r2SCAN with HSE06 band edges gives C replacing F in sellaite (magnesium difluoride) (in the growth that favours it most, with chemical potentials relative to the elements of 0 eV for C and -5.76 eV for F) (remark: not checked against measurements) an E_f(q = +2, E_F = E_VBM) of -2.54 eV, an E_f(q = +1, E_F = E_VBM) of 1.41 eV, an E_f(q = 0, E_F = E_VBM) of 5.63 eV, an E_f(q = -1, E_F = E_VBM) of 12.87 eV, an E_f(q = -2, E_F = E_VBM) of 22.02 eV and a defect formation energy at mid-gap of 5.63 eV.
transition-state theory on optB88-vdW//r2SCAN+rVV10 predicts that the reaction [C5H9O2]* + MoO2Cl2 → Cl* + [C5H9O2]MoO2Cl at a full inhibitor layer of pivalic acid (bound by tBuCOOH + OH* → C5H9O2* + H2O; 2.8 per nm²) on OH-terminated amorphous SiO2 (4.1 OH nm⁻²) (1.45 nm² cell, gas at 10 Pa) (remark: not checked against measurements; one patch of a glass that a learned potential made; the slab has a lower form; with estimated vibrations) has a log10 of the surface reaction rate constant relative to the adsorbed state, k in s⁻¹, T = 400 °C of -0.7.
PBE0-D3(BJ)//ωB97X-D3(BJ) gives e + NbF5(AsH3) → F + NbF4(AsH3)+ + 2e (dissociative ionization, gas phase) (remark: not checked against measurements) a thermochemical threshold at 0 K of 12.51 eV.
ωB97M-V/C-PCM//B3LYP-D4 with no outer waters predicts that the aqueous-phase ligand substitution [Sn(H2O)5]²⁺ + HPO4²⁻ → [Sn(HPO4)(H2O)3] + 2 H2O (ligand, in any protonation state: phosphate) (remark: the same calculation in ωB97M-V/SMD missed its lab check) has a common logarithm of the equilibrium binding constant at 25 °C of 31.8.
r2SCAN+rVV10 predicts that the reaction [S]* + HfCl4 → Cl* + [S]HfCl3* at a full inhibitor layer of benzenethiol (bound by PhSH → C6H5* + S* + ½ H2; 2.0 per nm²) on bare W(110) (1.48 nm² cell) has a net Bader charge of the reacting W atom at the TS of 0.28 e, a net Bader charge of the reacting S atom at the TS of -1.02 e, a net Bader charge of the reacting Hf atom at the TS of 2.36 e and a net Bader charge of the reacting Cl atom at the TS of -0.62 e.
r2SCAN on HSE06 geometries predicts that Ge replacing N in aluminium nitride (AlN) (charge +2, spin 3/2, about C3v symmetry, nucleus: Al with 4 N at 1.86 to 1.90 Å, 4.9 Å from the atom with the most spin, mean of 6 alike) (remark: the isotropic part lacks core polarization) has an isotropic component of the aluminum-27 hyperfine interaction of 3.18 MHz and an axial part b of the aluminum-27 hyperfine interaction (A∥ = A_iso + 2b) of 0.63 MHz.
r2SCAN-D4//ωB97X-D3(BJ) gives the gas-phase dissociative ionization e⁻ + BMe(NMe2) → BMe + NMe2⁺ + 2 e⁻ (remark: not checked against measurements; a ground state's spin is unsure; the ion is taken intact, though it has a lower isomer) a thermochemical threshold at 0 K of 12.94 eV.
PBEsol gives a Cr substitutional in alpha-titanium (remark: this method missed its lab check) a change in defect formation energy at -1.5% volumetric strain under hydrostatic deformation of -52 meV, a change in defect formation energy at +1.5% volumetric strain under hydrostatic deformation of 49 meV, a ΔE_f at -2% biaxial strain in the (001) plane of -72 meV, a ΔE_f at +2% biaxial strain in the (001) plane of 28 meV, a ΔE_f at -1% strain under uniaxial stress along [100] of -14 meV and a ΔE_f at +1% strain under uniaxial stress along [100] of 1 meV.